Calculated properties

r2SCAN+rVV10 run on (0001) face of ruthenium with atomic oxygen adsorbed in one of every four hcp hollows (2×2 periodicity), reaction Hf(NMe2)4 → C8H23HfN4* + H* (by C-H scission, on the surface's metal atoms; Hf(NMe2)4 = tetrakis(dimethylamido)hafnium) at a full inhibitor layer of (dimethylamino)trimethylsilane (bound by SiMe3(NMe2) → SiC3H9* + C2H6N*; 1.1 per nm²), less one molecule per cell,, cell footprint 1.76 nm² finished: partial charge of the reacting Ru atom at the transition state from Bader analysis = 0.21 e, partial charge of the reacting C atom at the transition state from Bader analysis = 0.31 e, partial charge of the reacting H atom at the transition state from Bader analysis = -0.05 e
r2SCAN+rVV10 run on disordered RuO2 layer on Ru(0001), with 3.8 OH per nm² (a model of ruthenium's native oxide), carrying the product of WF6 → WF5* + F* (with further changes of bonds), reaction WF5* + H2 → WHF4* + HF, cell footprint 1.57 nm² (remark: one patch of a glass that a learned potential made; the precursor's own reaction is doubtful) finished: partial charge of the reacting Ru atom at the transition state from Bader analysis = 1.25 e, partial charge of the reacting W atom at the transition state from Bader analysis = 3.13 e, partial charge of the reacting F atom at the transition state from Bader analysis = -0.66 e